DFT results

PBEsol on HSE06 geometries predicts that an In–F defect pair (In_Ga–F_i) in wurtzite GaN (charge 0, spin 1/2, about C1 symmetry, nucleus: Ga with 4 N at 1.93 to 1.95 Å, 4.54 Å from the atom with the most spin) (remark: this charge is never the stable one) has a quadrupole coupling eQVzz/h of ⁶⁹Ga of 3.47 MHz and a net spin on the atom (in its Voronoi cell) of 0.007 electrons.

r2SCAN on HSE06 geometries gives Ca on Ga's site next to Zr on Ga's site in β-Ga2O3 (space group C2/m) (charge +1, spin 1/2, on the Ga site with 6 O at a mean 2.00 Å and the Ga site with 6 O at a mean 2.00 Å, about C1 symmetry, nucleus: Ga with 6 O at 1.94 to 2.08 Å, 4.35 Å from the atom with the most spin) a quadrupole coupling eQVzz/h of ⁶⁹Ga of 11.7 MHz and a net spin on the atom (in its Voronoi cell) of 0.000 electrons.